crystal; symmetry; method; remark; ΔHf [eV/atom]; observed
AgH4GaO4; P2/m; PBE+D3(BJ); -; -0.99; -
orthorhombic TiTaCoAl; Pmmm, no. 47; r2SCAN meta-GGA; doubtful: it includes the strain energy of another functional's geometry; -0.18; -
rhombohedral ScGa2AlO6; R3, no. 146; DFT-LDA; -; -3.04; -
Ba10InAl10Bi; Pmm2; r2SCAN meta-GGA; -; -0.44; -
orthorhombic SnOHCl; Pmm2, no. 25; GGA-PBE; -; -0.95; -
trigonal In5Ga3Te8; P3m1, no. 156; rev-vdW-DF2; -; -0.29; -
orthorhombic CoVAs2; Pmn21, no. 31; r2SCAN meta-GGA; doubtful: it includes the strain energy of another functional's geometry; -0.41; -
rhombohedral NbGe2Sb; R3m, no. 160; MACE-MPA-0 (machine-learned potential); -; 0.07; -
Pb5Sn2S5Se2; R3m; GGA-PBE; -; -0.51; -
monoclinic Pt7PdGeSi7; Pm, no. 6; PET-MAD-S 1.6 (machine-learned potential); -; -0.65; -
tetragonal Pb2ScNbO6; P4/mmm, no. 123; GGA-PBEsol; -; -2.35; -
Hf2TaNbN4; Pmm2; optB88-vdW; -; -1.71; -
hexagonal NbC; P-6m2, no. 187; RPBE; doubtful: it includes the strain energy of another functional's geometry; -0.21; NbC (Fm-3m): formation enthalpy -140.4 kJ/mol (298 K)
orthorhombic Ga3PAsSb; Imm2, no. 44; PET-OMat-S (machine-learned potential); -; -0.25; -
orthorhombic Na2TaNbO6; Amm2, no. 38; GGA-PBEsol; -; -2.46; -
Ho3CrB7; Cmcm; GGA-PBE; -; -0.62; -